Ba2AlSn2 (space group C2/m) by r²SCAN => interband imaginary permittivity ε″ at 3 eV 11, interband imaginary permittivity ε″ at 5 eV 6.4
Zn₄MnMg (space group F-43m) by r²SCAN => interband imaginary permittivity ε″ at 0.5 eV 133, interband imaginary permittivity ε″ at 0.75 eV 76, interband imaginary permittivity ε″ at 1 eV 49, interband imaginary permittivity ε″ at 1.25 eV 39, interband imaginary permittivity ε″ at 1.5 eV 35, interband imaginary permittivity ε″ at 2 eV 30